DFT results

Q: What does r2SCAN-L give for orthorhombic tantalum sulfide Ta3S2 (space group Aem2)?
A: The magnetization M is 0.0 μB per atom.

Task: estimate the r²SCAN result for a (213)-oriented D022 Pd3Tl surface.
Answer: WF 4.5 eV

Q: What does r²SCAN give for tetragonal titanium niobium germanide Ti2NbGe2 (space group P4/mbm)?
A: The compression modulus is 156 GPa.

Task: estimate the r²SCAN result for a (110)-oriented cubic intermetallic UNi4Cu surface (space group F-43m).
Answer: energy of carbon adsorption with the regularized-restored SCAN (r²SCAN) functional 1.85 eV, energy of oxygen adsorption with the regularized-restored SCAN (r²SCAN) functional -1.55 eV and r2SCAN adsorption energy of C relative to that of O 3.405 eV